First-principles data

1. MgB9N in R-3m, Fe at an interstitial site: the study of a defect (r2SCAN, against HSE06's band edges) defect formation enthalpy at mid-gap EF under the growth conditions most favourable to the defect 4.38 eV, interstitial formation energy at mid-gap (elemental reference) 4.10 eV
2. Ca2MoO5 in C2: r²SCAN mass per unit volume 3.54 g/cm3, energy above the lowest-energy combination of other phases 71 meV/atom, crystal binding energy relative to isolated atoms 5.80 eV per atom